1. sodium cerium uranium sulfide (Na2Ce2US6) (C2/m): r2SCAN+rVV10 shifted to the HSE06 gap refractive index along c* at a wavelength of 589 nm 2.09, refractive index along the b axis at 589 nm 2.32, n (E ∥ a, λ = 589 nm) 2.33
2. rubidium cadmium phosphide (RbCd4P3) (R-3m): r2SCAN+rVV10 shifted to the HSE06 gap ordinary refractive index at 589 nm 4.06, index of refraction along c at a wavelength of 589 nm 4.11
3. zinc beryllium sulfide (ZnBeS2) (Pna2_1): r2SCAN shifted to the HSE06 gap n (E ∥ a, λ = 589 nm) 2.31, refractive index along the b axis at 589 nm 2.33, index of refraction along c at a wavelength of 589 nm 2.34
4. CaAgP3O9 (P-1): r2SCAN shifted to the HSE06 gap refractive index at 589 nm for light polarized at 36° to a 1.64, n at 589 nm along the indicatrix axis 44° from the crystallographic c axis 1.66, refractive index at 589 nm for light polarized at 41° to b 1.67
5. C15H19CuN3O2 (P-1): r2SCAN+rVV10 shifted to the HSE06 gap refractive index at 589 nm for light polarized at 31° to a 1.60, n at 589 nm along the indicatrix axis 5° from the crystallographic c axis 1.98, refractive index at 589 nm for light polarized at 34° to b 2.06
6. alpha-Li5GaO4: r2SCAN shifted to the HSE06 gap n (E ∥ a, λ = 589 nm) 1.69, refractive index along the b axis at 589 nm 1.67, index of refraction along c at a wavelength of 589 nm 1.68
7. SrLaAsTe (R3m): r2SCAN+rVV10 shifted to the HSE06 gap ordinary refractive index at 589 nm 3.57, index of refraction along c at a wavelength of 589 nm 3.55
8. BaHo2Te4 (Pnma): r2SCAN+rVV10 shifted to the HSE06 gap n (E ∥ a, λ = 589 nm) 3.09, refractive index along the b axis at 589 nm 3.26, index of refraction along c at a wavelength of 589 nm 3.18